| Compound | Symmetry | System | Theory | Unrelaxed E$_{sep}$ (opening δ = 2.2 Å) [J/m^2] | Ideal work of separation (rigid, fully separated) [J/m^2] |
|---|---|---|---|---|---|
| copper | Fm-3m, cubic | (100) cleavage through a layer of substitutional Rh on Cu sites, Rh coverage 3.92 atoms nm⁻² or 1 per 4 primitive 1×1 cells, no net cell charge, cleavage through a 1.79 Å interlayer gap | r²SCAN | 3.411 | 3.754 |